1. TiO2, H migration by the interstitial mechanism, rutile, charge +1: HSE06 (remark: The test that the top is a first-order saddle didn't settle; this method missed its lab check) migration barrier along [0 0 1] 0.73 eV
2. ZnSe, carbon interstitial migration, zinc-blende, q = +2: RPA+ on HSE06's orbitals (remark: this method missed its lab check) three-dimensional diffusion barrier 0.64 eV
3. Y2O3 (Ia-3), silver interstitial migration, bixbyite, q = +1: HSE06 three-dimensional migration energy 0.47 eV
4. BN, carbon interstitial migration, hexagonal, q = -2: RPA+ on HSE06's orbitals (remark: this method missed its lab check) diffusion barrier in the (0 0 1) plane 0.94 eV